Simulation summary

| Formula | System | Method | Remark | Length of the shortest O-H···N H-bond, measured from the surface H atom to the acceptor [Å] | Largest Si-N bond length change upon adsorption [Å] | Largest Si-C bond length change upon adsorption [Å] | Largest N-H bond length change upon adsorption [Å] |
|---|---|---|---|---|---|---|---|
| SiMe3(NHSiMe3) adsorbed on amorphous SiO2 with 4.1 OH per nm² | coverage 0.69 per nm², intact | r2SCAN+rVV10 | one small patch, and a learned potential made the glass; the surface is metastable, as it has a lower form | 1.70 | 0.043 | -0.011 | 0.011 |